formula, system, method, remark, reverse barrier referenced to the products adsorbed separately [eV]
the reaction MoF5* → MoF4* + F* on Mo(110) precovered with 23.2 B per nm², 1.12 nm² cell, RPBE//rev-vdW-DF2, an adsorbed state may be short-lived; a ligand has nearly left the adsorbed molecule; the saddle has no imaginary mode on a rigid slab, 1.42
the reaction Ru(PF3)5* → Ru(PF3)4* + PF3* on Ru(0001) precovered with 7.5 O per nm², 1.59 nm² cell, RPBE//rev-vdW-DF2, an adsorbed state may be short-lived, 1.30
reaction Rh(CO)* → Rh* + CO* on Rh(111) precovered with 9.9 AlCl per nm², slab cell with a surface area of 1.01 nm², r2SCAN+rVV10//rev-vdW-DF2, "the same calculation in rev-vdW-DF2 missed its lab check on clean surfaces' barriers; the layer rearranges into a higher form than its reference, and a lower one may exist; an adsorbed state may be short-lived; the slab's lower magnetic state isn't used", 0.94
decomposition of adsorbed MoF6 to adsorbed MoF5 and adsorbed F on silicon-terminated tetragonal MoSi2(112) with 9.7 preadsorbed fluorine atoms per square nanometer, slab cell with a surface area of 1.24 nm², optB88-vdW//rev-vdW-DF2, "the same calculation in rev-vdW-DF2 missed its lab check on clean surfaces' barriers; the surface itself rearranges; the layer rearranges into a higher form than its reference, and a lower one may exist; an adsorbed state may be short-lived; it may split as it lands; the barrier may be too high, as the path starts above the reactants' lowest state; may include a further rebuilding of the surface", 0.23